CuPS (111) (space group Pnma, orthorhombic)
functional: DFT (r2SCAN)
surface energy γ: 0.58 J m-2